{"compound": "cubic Ni3 Pd1 Tl8", "space_group": "Pm-3m, cubic", "method": "DFT (r2SCAN)", "remark": "without LO-TO splitting", "highest optical phonon frequency at Γ [1/cm]": 140}
{"compound": "rhombohedral Cr1 In1 O2", "space_group": "R-3m, rhombohedral", "system": "biaxially strained by +0.5% in the (11-20) plane", "method": "DFT (r2SCAN)", "remark": "without LO-TO splitting", "highest optical phonon frequency at Γ [1/cm]": 603}
{"compound": "rhombohedral Ni3 Si1 Zn3", "space_group": "R-3m, rhombohedral", "method": "DFT (PBEsol)", "remark": "without LO-TO splitting", "highest optical phonon frequency at Γ [1/cm]": 317}
{"compound": "rhombohedral Gd1 K1 Te2", "space_group": "R-3m, rhombohedral", "system": "uniaxial [0001] strain of +1.6%", "method": "PET-OMat-S (machine-learned potential)", "remark": "without LO-TO splitting", "highest optical phonon frequency at Γ [1/cm]": 145}
{"compound": "trigonal Cd1 S4 Te2 Zn5", "space_group": "P3m1, trigonal", "method": "DFT (PBEsol)", "remark": "without LO-TO splitting", "highest optical phonon frequency at Γ [1/cm]": 331}
{"compound": "monoclinic Nb1 P2", "space_group": "C2/m, monoclinic", "method": "DFT (r2SCAN)", "remark": "without LO-TO splitting", "highest optical phonon frequency at Γ [1/cm]": 439}
{"compound": "hexagonal C2 Ga1 Ge1 W4", "space_group": "P-6m2, hexagonal", "method": "DFT (PBEsol)", "remark": "without LO-TO splitting", "highest optical phonon frequency at Γ [1/cm]": 642}
{"compound": "orthorhombic As1 Ca1 Cd1 Sb1 Sr1", "space_group": "Cmc21, orthorhombic", "method": "DFT (PBEsol)", "remark": "without LO-TO splitting", "highest optical phonon frequency at Γ [1/cm]": 218}
{"compound": "In2SnS", "space_group": "I-42d", "system": "+1.5% biaxial strain in the (001) plane", "method": "DFT (PBEsol)", "remark": "without LO-TO splitting", "highest optical phonon frequency at Γ [1/cm]": 223}
{"compound": "cubic Ba1 Fe2 O6 Sr1", "space_group": "Fm-3m, cubic", "method": "HSE12s", "remark": "without LO-TO splitting", "highest optical phonon frequency at Γ [1/cm]": 506}
{"compound": "beta-CoAl", "system": "[110]–[001] shear strain: +3.6%", "method": "DFT (PBEsol)", "remark": "without LO-TO splitting", "highest optical phonon frequency at Γ [1/cm]": 367}
{"compound": "orthorhombic F2 O1 Th1", "space_group": "Pmmn, orthorhombic", "method": "DFT (PBEsol)", "remark": "without LO-TO splitting", "highest optical phonon frequency at Γ [1/cm]": 546}
{"compound": "tetragonal Ni2 Rh1 Ta1", "space_group": "I4/mmm, tetragonal", "method": "DFT (PBEsol)", "remark": "without LO-TO splitting", "highest optical phonon frequency at Γ [1/cm]": 246}
{"compound": "monoclinic Ga4 La4 S1 Se1", "space_group": "C2/m, monoclinic", "method": "SevenNet-l3i5 (machine-learned potential)", "remark": "without LO-TO splitting", "highest optical phonon frequency at Γ [1/cm]": 203}
{"compound": "TaPd", "space_group": "P4/nmm", "system": "+3% biaxial strain in the (001) plane", "method": "DFT (PBEsol)", "remark": "without LO-TO splitting", "highest optical phonon frequency at Γ [1/cm]": 182}
{"compound": "Y2Pt3Si", "space_group": "R-3m", "method": "DFT (PBEsol)", "remark": "without LO-TO splitting", "highest optical phonon frequency at Γ [1/cm]": 284}
{"compound": "rhombohedral Al5 As2 P3", "space_group": "R3m, rhombohedral", "system": "biaxially strained by -1.2% in the (0001) plane", "method": "DFT (r2SCAN)", "remark": "without LO-TO splitting", "highest optical phonon frequency at Γ [1/cm]": 477}
{"compound": "HfVAl2", "space_group": "I4/mmm", "method": "DFT (PBEsol)", "remark": "without LO-TO splitting", "highest optical phonon frequency at Γ [1/cm]": 317}
{"compound": "orthorhombic Rb2 S2 Te1", "space_group": "Cmc21, orthorhombic", "method": "DFT (r2SCAN)", "remark": "without LO-TO splitting", "highest optical phonon frequency at Γ [1/cm]": 342}
{"compound": "monoclinic Cs1 H1 Se1", "space_group": "P21/m, monoclinic", "method": "r2SCAN+D3(BJ)-ATM", "remark": "without LO-TO splitting", "highest optical phonon frequency at Γ [1/cm]": 2372}
{"compound": "CaCuF6", "space_group": "R-3", "system": "+1.6% biaxial strain in the (0001) plane, other dimensions held", "method": "DFT (PBEsol)", "remark": "without LO-TO splitting", "highest optical phonon frequency at Γ [1/cm]": 548}
{"compound": "monoclinic Hf1 Mo1 S8 Sn2", "space_group": "C2/m, monoclinic", "system": "(010)-plane biaxial strain: +1.5%, cell clamped out of plane", "method": "PET-OMat-S (machine-learned potential)", "remark": "without LO-TO splitting", "highest optical phonon frequency at Γ [1/cm]": 319}
{"compound": "orthorhombic Mg1 Ti2", "space_group": "Cmcm, orthorhombic", "system": "in the Ti2In lattice", "method": "DFT (PBEsol)", "remark": "without LO-TO splitting", "highest optical phonon frequency at Γ [1/cm]": 317}
{"compound": "Ca3SnF2", "space_group": "Cmcm", "system": "-0.8% biaxial strain in the (001) plane", "method": "DFT (r2SCAN)", "remark": "without LO-TO splitting", "highest optical phonon frequency at Γ [1/cm]": 408}